| compound | symmetry | case | theory | remark | result |
|---|---|---|---|---|---|
| H2O adsorbate on Rh(211) | - | - | detailed balance with unit sticking on r2SCAN+rVV10//rev-vdW-DF2 | the same calculation in rev-vdW-DF2 missed its lab check on binding energies; the slab's lower magnetic state isn't used | log10 of the desorption rate constant in s⁻¹ at 200 °C 6.8; log10 of the desorption rate constant in s⁻¹ at 300 °C 8.1; log10 of the desorption rate constant in s⁻¹ at 400 °C 8.9 |
| the aqueous cleavage of the W-O bond of WO2(OH)-OWO2OH (a cluster model of WO3) by HF2⁻ with NH4⁺ | - | 3 further explicit waters, etchant at 1 mol/L, its parts already together, a path on which the metal first binds the new group | ωB97M-V/SMD//B3LYP-D4 | this method missed its lab check; includes the metal's uptake of water; the metal may hold too few waters; forms with a further bridge, which can be much lower, were left out | Gibbs energy ΔG of the post-reactive complex relative to the reactants at infinite separation (25 °C) -25.2 kJ/mol |
| gas-phase reaction SiCl(CH3)3 + Si(NH2)(OSiH3)3 → Si(CH3)3(NH2) + SiCl(OSiH3)3 | - | second reactant: a molecular model of an amino group on oxide; surface modeled: silicon oxynitride | PW6B95-D3(BJ)//ωB97X-D3(BJ) | not checked against measurements | enthalpy of reaction at 298 K 27.7 kJ/mol |
| zb-Al0.75Sc0.25N:Ge with Ge on 6.25% of cation sites and compensating cation vacancies on 2.08% | - | stress-free, one quasi-random Al32Sc12Ge3N48 cell | r2SCAN | not checked against measurements | ΔE vs. wurtzite (B4) 98.8 meV per formula unit |
| amorphous InGaZnO4 | - | O atom (neighbours Ga at 1.85 Å (which has 4 O), Zn at 2.04 Å (5 O), In at 2.22 Å (5 O), Zn at 2.37 Å (5 O); 3.62 Å from the defect) at an O vacancy holding one H (charge -1; as H on metal; the missing O was bonded to 3 In and 1 Zn; nearest metals Zn at 1.7 Å, In at 2.0 Å, In at 2.3 Å, In at 2.3 Å and Zn at 3.0 Å) | HSE06 on r2SCAN geometries | such values missed their lab check; a learned potential made the glass; it may ionize in a larger cell; metals trap two of the electrons, and in HSE06 such forms are almost never as stable as charge +1 | ¹⁷O quadrupolar coupling constant C_Q 3.57 MHz; EFG tensor asymmetry 0.85 |
| the gas-phase dissociative electron attachment e⁻ + YI2(OH) → YI2⁻ + OH | - | - | ωB97M-V//ωB97X-D3(BJ) | not checked against measurements | thermodynamic threshold energy at 0 K 3.84 eV |
| bare (111)-oriented aluminum surface | - | O atom (bonded to 2 O, and to Al of the surface) of intact adsorbed O3, coverage 0.91 per nm² | RPBE ΔSCF on r2SCAN+rVV10 geometries | its lab check passed, but had no case like this; at best metastable, as a reacted form is lower | O 1s core-level binding energy relative to E_F (calibrated against one experimental peak) 533.35 eV |
| a-HfO2 with an OH site density of 6.7 sites/nm² | - | reaction O-H* + HfCp2Cl2 → O-Hf(C5H5)2Cl* + HCl (HfCp2Cl2 = dichlorobis(cyclopentadienyl)hafnium) at a full inhibitor layer of bis(dimethylamino)dimethylsilane (bound by SiMe2(NMe2)2 + H* → SiC4H12N* + C2H7N; 1.7 per nm²), 1.19 nm² cell | rev-vdW-DF2//r2SCAN+rVV10 | not checked against measurements; one patch of a glass that a learned potential made | overall energy change of reaction from isolated reactants to isolated products 1.46 eV |
| bare RuAl(110) | - | surface Ru atom (bonded to 6 Al and 4 Ru, and to F of the adsorbate; 0.1 Å above the adsorbate-free surface's top heavy atom) beside reacted SiMe3F (split into C2H6FSi (on Ru) and CH3 (on Ru)), coverage 1.00 per nm² | PBEsol ΔSCF on r2SCAN+rVV10 geometries | its lab check passed, but had no case like this; its calibration, in a metal, may not carry over; other products may be lower | Ru 3d5/2 core-level binding energy relative to E_F (calibrated against one experimental peak) 278.74 eV |
| aqueous oxidation of the Si-Si bond of SiH(SiH3)2-SiH3 (a cluster model of silicon) by peracetic acid with HF | - | 3 further explicit waters, etchant at 1 mol/L, its parts already together, one-step oxidation | LC-ωPBE-D3(BJ)/SMD//B3LYP-D4 | this method missed its lab check | ΔG‡(25 °C, largest rise from reactants or any earlier minimum) 137.1 kJ/mol; log10 of the Eyring rate constant per bond (s⁻¹) at 25 °C and 1 M preassociated etchant -11.2 |
| hydrogenated amorphous SiCN with 21 atomic percent hydrogen (simulated as Si46N32C26H28) | - | reaction Si-N + H2O → Si-OH + H-N of one molecule with one Si-N bond, at one 1.79 Å bond picked as typical, with the attacked Si bonded to 3 N and 1 C, and the leaving N to 3 Si at angles of 116° and 120° to the bond | PBE0-D3(BJ) on r2SCAN+rVV10 geometries | the glass is a bond-switching model; this glass's gap and easiest reactions may be those of defects; the attacked bond doesn't fully break | theoretical Γ-point band gap of the product supercell 4.68 eV |
| wurtzite BeO | P63mc, hexagonal | O-site Cl (ClO), charge +1, no free-carrier scattering, 1e20 defects/cm³, averaged over directions | r2SCAN + T-matrix and Boltzmann transport | this method missed its lab check on dopants that give free carriers; the defect's scattering is probably a little low | relative reduction in κ_ph (300 K) 45 %; increase in thermal resistivity at room temperature 2.3 m K/kW |
| gas-phase dissociation SiMeF3⁺ → SiMeF2 + F⁺ | - | - | ωB97M-V//ωB97X-D3(BJ) | not checked against measurements | dissociation energy at 0 K 12.80 eV |
| Cu (111), bare | - | reaction [C4H9S]* + RuCp2 → C5H5* + [C4H9S]Ru(C5H5) (RuCp2 = bis(cyclopentadienyl)ruthenium) at a full inhibitor layer of butanethiol (bound by BuSH → C4H9S* + ½ H2; 6.1 per nm²), less one molecule per cell,, 1.48 nm² cell | optB88-vdW//r2SCAN+rVV10 | not checked against measurements | overall energy change of reaction from isolated reactants to isolated products 2.89 eV |
| rhombohedral NbLiO3 | R3c, rhombohedral | LiNbO3-type structure, in shear on (0001) along [-1100], other stresses relaxed | r2SCAN | - | strain energy at 1.4% shear strain 0.4 meV/atom; strain energy at 3.5% shear strain 2.5 meV/atom; strain energy at 7% shear strain 10.5 meV/atom; strain energy at 10.5% shear strain 24.4 meV/atom; strain energy at 14% shear strain 43.7 meV/atom; strain energy at 17.5% shear strain 67.0 meV/atom |
| vitreous Si3N4 | - | one H2 molecule, at one cell's lowest site, centred 2.55 Å from the nearest atom of the undisturbed glass, closest contact H to N 2.20 Å | r2SCAN on r2SCAN+rVV10 geometries | not checked against measurements; a learned potential made the glass; for the intact gas, which may also react with the glass | dissolution energy (referenced to the free gas, negative if favorable) 0.18 eV |
| reactant adduct in the vapor-phase ligand-exchange step MoOF4 + AlH(CH3)2 → MoH(O)F3 + Al(CH3)2F | - | singlet | r2SCAN-D4//ωB97X-D3(BJ) (ωB97X-V for some structures) | not checked against measurements | relative enthalpy at 298 K (vs. separated reactants) -67.5 kJ/mol |
| Fe on W's site beside a vacancy of Se in free-standing monolayer 2H-WSe2 | - | - | rev-vdW-DF2 | its spin or shape changed in this method; a lower bound, as the guest's own compounds aren't counted; not checked against measurements | formation energy of the neutral defect under W-rich conditions, with μ_Fe referenced to bcc Fe 3.04 eV; formation energy of the neutral defect under Se-rich conditions, with μ_Fe referenced to bcc Fe 2.30 eV |
| amorphous In-Ga-Zn oxide (In:Ga:Zn = 1:3:2) | - | O atom (bonded to 2 Ga and 1 Zn at 1.84 to 2.04 Å), defect-free, quenched sample 1 | LAK on r2SCAN geometries | such values missed their lab check; a learned potential made the glass | ¹⁷O quadrupolar coupling constant C_Q -5.00 MHz |
| unsupported w-GaN(10-10) film (P6_3mc, 6 cation layers) | - | 2×1 cell, with 2 NH3 taken up on each face per 33 Å² cell | r2SCAN on r2SCAN+rVV10 geometries | not checked against measurements; sensitive to the arrangement of H | absolute electrostatic potential energy difference between the vacuum regions on either side of the slab 0.00 eV |
| the gas-phase reaction AlMe2(CH2SiMe3) → AlMe2 + CH2SiMe3 | - | - | ωB97M(2)//PBE0-D3(BJ) | not checked against measurements | bond dissociation enthalpy (BDE) at 298 K 359.3 kJ/mol |
| gaseous TiF3 | - | name: titanium trifluoride | PBE0-D3(BJ)//ωB97X-D3(BJ) | not checked against measurements | adiabatic ionisation energy 9.37 eV; vertical first electron affinity 0.77 eV; AEA 0.89 eV; anion vertical detachment energy 1.13 eV |
| the reaction AlH* → Al* + H* on Al/Ni-terminated NiAl(110) | - | - | rev-vdW-DF2 | - | Al-H bond length in the transition state (breaking bond) 2.43 Å; abs(ν_imag) at the TS, rigid slab 179 1/cm; transition-state net Bader charge of the adsorbate 0.29 e; zero-point energy correction to the forward activation energy -0.04 eV |
| gaseous SiH2CH3 | - | - | ωB97X-D3(BJ) | - | net dipole moment 0.93 D |